{"formula": "Ca8Mg5Zn", "sg": "No. 65", "case": "at 1 GPa", "xc": "r²SCAN", "a-axis lattice constant [Å]": 5.316, "unit-cell parameter b [Å]": 30.79, "c [Å]": 5.316, "crystal density [g/cc]": 1.937, "average nearest-neighbor distance [Å]": 3.250, "d_min(Zn–first shell) [Å]": 3.255}
{"formula": "LuHgSn2", "sg": "No. 129", "case": "on the lattice of LuGaSn2", "xc": "GGA-PBEsol", "remark": "doubtful", "density of states N(E) averaged over approximately EF ± 0.2 eV [states/eV per atom]": 0.386}
{"formula": "Cd6S2SeTe3", "sg": "No. 8", "xc": "Stillinger-Weber (force field)", "mean atomic volume [Å^3/atom]": 29.7}
{"formula": "NbTaInC", "sg": "No. 164", "xc": "mBEEF", "enthalpy of formation [eV atom⁻¹]": -0.45}
{"formula": "Mn2FeCo", "sg": "Imm2", "xc": "r²SCAN", "remark": "doubtful", "enthalpy of formation [eV atom⁻¹]": -0.02}
{"formula": "HgMgSe2", "sg": "R3m", "xc": "PET-OMat-S (machine-learned potential)", "lowest optical phonon frequency at Γ (imaginary shown as negative) [1/cm]": 33.76}
{"formula": "VTe2", "sg": "No. 160", "case": "at 1.5 GPa", "xc": "rev-vdW-DF2", "a-axis lattice constant [Å]": 3.570, "c [Å]": 19.60, "crystal density [g/cc]": 7.051, "average nearest-neighbor distance [Å]": 2.686, "d_min(Te–first shell) [Å]": 2.683, "d_max from Te to its first coordination shell [Å]": 2.693}
{"formula": "YSi3", "sg": "No. 139", "xc": "HSE", "enthalpy of formation [eV atom⁻¹]": -0.36}